Calculated properties

compound; space group; method; remark; ΔE_mix vs. C2/m Cd2V2O7 and C2/m Zn2V2O7 [meV per atom]
ZnCdV2O7; No. 5; PBEsol; doubtful: the cell and its end members may not have kept one structure; 7.514